orthorhombic K₂BeH₄ (Pnma, orthorhombic) by HSE06 -> computed least direct gap 5.97 eV
tetragonal BaPr₂NiO₅ (P4/mbm, tetragonal) by HSE06 (remark: 4f levels left out) -> computed least direct gap 4.33 eV, computed band gap with spin-orbit coupling 4.12 eV
orthorhombic Zr₂VCo₂IrGeBi₂ (Imm2, orthorhombic) by HSE06 -> computed least direct gap 1.73 eV
rhombohedral LiBaLaWO₆ (R3, rhombohedral) by HSE06 -> computed least direct gap 4.64 eV